formula  space group  system  functional  average volume per atom [Å³ per atom]
NbW  Pm3̄m  at a pressure of 12 GPa  PET-MAD-S 1.6 (machine-learned potential)  15.9